wurtzite GaN [P63mc], B on Ga's site next to a vacancy of Ga, charge -1, spin 1, about C1 symmetry, nucleus: Ga with 4 N at 1.93 to 1.99 Å, 1.99 Å from the atom with the most spin / DD-PBE0 on HSE06 geometries (remark: the isotropic part lacks core polarization) / isotropic hyperfine parameter a(⁶⁹Ga) -46.7 MHz / b(⁶⁹Ga) (axial hf term, A∥ = a + 2b) -0.74 MHz
InGaZnO4 [P2/m], Li on Zn's site next to interstitial H, Ga and Zn ordered in rows, charge +1, spin 1/2, about C1 symmetry, nucleus: Ga with 5 O at 1.85 to 2.11 Å, 1.97 Å from the atom with the most spin / r2SCAN on HSE06 geometries (remark: the isotropic part lacks core polarization; in a test radical the isotropic part was over 25% off the all-electron value) / isotropic hyperfine parameter a(⁶⁹Ga) -56.0 MHz / b(⁶⁹Ga) (axial hf term, A∥ = a + 2b) -1.08 MHz